Computed values

* Ba$_2$LaRh in P4/nmm, (100) facet, film thickness 10.2 Å: PBEsol surface energy per unit area 0.6 J m⁻²
* Ta$_4$SiSe$_8$ in F-43m, (001) facet, film thickness 10.3 Å: PBEsol near-Fermi-level density of states (DOS, window half-width ≈ 0.2 eV) 0.343 states/eV per atom